Computed values

At the r2SCAN+U level, Mg3V2O7(OH)2 (space group #164) shows a magnetic moment per atom of 0.00 Bohr magnetons per atom.
At the r2SCAN+rVV10 level, Ag3Cd5Ga9Te20 (space group R3) shows a magnetic moment per atom of 0.00 Bohr magnetons per atom.
According to DFT (r2SCAN), BaIr4Si4 (space group I4/m) has a magnetic moment per atom of 0.00 Bohr magnetons per atom.
According to DFT (r2SCAN), alpha-quartz germanium dioxide has a magnetic moment per atom of 0.00 Bohr magnetons per atom.
According to r2SCAN+rVV10, CdSb2 (space group #14) has a magnetic moment per atom of 0.00 Bohr magnetons per atom.
According to r2SCAN+rVV10, Pt3Te8 (space group #148) has a magnetic moment per atom of 0.00 Bohr magnetons per atom.
At the DFT (r2SCAN) level, KLu2CuO4 (space group #164) shows a magnetic moment per atom of 0.00 Bohr magnetons per atom.
At the r2SCAN+rVV10 level, SrWO4 (space group I41/amd) shows a magnetic moment per atom of 0.00 Bohr magnetons per atom.